Simulation summary

MgYLuNi9 (space group R3m)
functional: HSE06
V/N: 13.9 Å^3/atom

RbCl3 (space group R-3m), Se dopant on a Cl site (Se_{Cl}) (4-fold site), substituted fraction x = 1/24
functional: HSE06
remark: doubtful: the run may have ended in a false, metastable or unconverged electronic or spin state
calculated largest energy gap near the Fermi level: 2.481 eV
calculated electronic gap between occupied and empty levels: 0.000 eV

Ca2SnO4 (space group Pbam), Mn dopant on a Sn site (Mn_{Sn}), substituted fraction x = 1/8
functional: AM05
remark: doubtful: it includes the strain energy of another functional's geometry
substitution energy: 0.22 eV

YSc2Al2N5 (space group C2/m)
functional: HSE06
calculated energy gap: 1.87 eV

ScTeSe4 (space group C2/m), 2D sheet, 2 ML
functional: r2SCAN+rVV10
vacuum work function: 6.08 eV

In4Ga3P2As5 (space group R3m), neutral P self-interstitial (P_{i}), simulation box of 42 atoms
functional: HSE06
remark: doubtful: a hybrid seldom loses a moment, so this one has probably kept a false state from its start
net spin magnetization integrated over the cell: 0.000 μB
largest local magnetic moment (spin contribution): 0.000 μB

SrHfO3 (space group R-3), neutral interstitial Li atom (Li_{i}), simulation box of 30 atoms
functional: mBJ
net spin magnetization integrated over the cell: 1 μB
largest local magnetic moment (spin contribution): 0.053 μB

Ga5Al3P5As3 (space group P1), neutral Ga vacancy (site 3 of 5), 32-atom cell, from the pure elements
functional: HSE06
remark: doubtful: it includes the strain energy of another functional's geometry
formation energy: 3.02 eV